Computed values

1. Na2TlInF6 (space group R3): PBEsol CBM effective mass 0.79 m₀
2. TiSi5C6 (space group No. 156): PET-MAD-S 1.6 (machine-learned potential) E_form -0.30 eV/atom
3. ordered Mo2.5W0.5Pt (space group No. 12): r2SCAN+SOC (remark: doubtful: it includes the strain energy of another functional's geometry) alloy formation enthalpy from the P2/m parent compounds Mo3Pt and W3Pt -2.467 meV per atom
4. Al2In6O (space group No. 225), on the lattice of Sc6Al2O: HSE06 (remark: without LO-TO splitting) top zone-centre optical mode 280 cm-1